DFT results

Calculations on Pd6AuAl in P4/mmm with r2SCAN yield a heat of formation of -0.3 eV/atom.
With r2SCAN, we obtain for UCoH6 in R-3m a heat of formation of -0.3 eV/atom.
With r2SCAN, we obtain for Rb4KF6 in R-3c a heat of formation of -2.6 eV/atom.
With r2SCAN, we obtain for Sc10C3Sb4 in I4/mmm a heat of formation of -0.9 eV/atom.
With r2SCAN, we obtain for FeNi6Zn2 in P-62m a heat of formation of -0.1 eV/atom.
With r2SCAN, we obtain for Ca2Ir4Ge3Si in P-4m2 a heat of formation of -0.8 eV/atom.
Calculations on Cs3FeO3 in P2_1/c with r2SCAN+U yield a heat of formation of -1.6 eV/atom.
With r2SCAN, we obtain for monoclinic BaBiO3 in C2/m a heat of formation of -2.0 eV/atom.
Calculations on Ca3PuTi4O12 in Pm with r2SCAN+U yield a heat of formation of -3.4 eV/atom.
With r2SCAN, we obtain for Sc2ZrInN in P4/mmm a heat of formation of -1.2 eV/atom.
Calculations on HfTi2NiPd3As4 in Pm with r2SCAN yield a heat of formation of -0.8 eV/atom.
With r2SCAN, we obtain for Mn2FeN2 in I4/mmm a heat of formation of -0.5 eV/atom.